* tetragonal Ti$_2$Cu$_2$Co$_2$ZnAl (space group P-4m2, #115), cell parameters taken from Ti$_2$Ir$_2$Co$_2$ZnAl: PBEsol+SOC electronic density of states near the Fermi level (within about 0.2 eV) 0.969 states/eV per atom
* orthorhombic Nb$_3$CrN$_3$ (space group Immm, #71): DFT-PBEsol E$_{form}$ -1.0 eV per atom
* trigonal Ga$_5$Al$_3$Se$_7$S (space group P3m1, #156), under 1 GPa pressure: rev-vdW-DF2 electron band mass 0.19 m_e
* tetragonal Hg$_2$GeS$_4$ (space group I-42m, #121): DFT-r2SCAN mean atomic volume 25 A^3/atom